Calculated properties

the orthorhombic BaCu$_2$S$_2$ (100) surface (Ba-terminated, with S beneath, from the bulk band edges) was studied in DFT (r2SCAN), where its ionization energy equals 2.8 eV.